DFT results

Task: estimate the r2SCAN meta-GGA result for ditungsten nitride (P63/mmc).
Answer: N(E) within ~0.4 eV of EF 0.505 states/eV per atom

Task: estimate the BEEF-vdW result for a v(Ru)⁰ center in Cu1 Ru1 Zn2 (C2/m) (36 atoms/cell).
Answer: N(E) within ~0.4 eV of EF 0.498 states/eV per atom